non-crystalline In-Zn oxide of metal composition In:Zn = 1:5, Zn atom (bonded to 4 O; 3.87 Å from the defect) (the higher in coupling of 2 such) at interstitial H (charge +1; as a hydroxyl; nearest metals Zn at 2.4 Å, Zn at 2.4 Å, Zn at 2.6 Å, Zn at 2.6 Å and In at 2.7 Å) by DFT (r2SCAN) (remark: such values missed their lab check; a learned potential made the glass) -> zinc-67 quadrupolar coupling C_Q 27.2 MHz, asymmetry parameter η of the electric field gradient tensor 0.42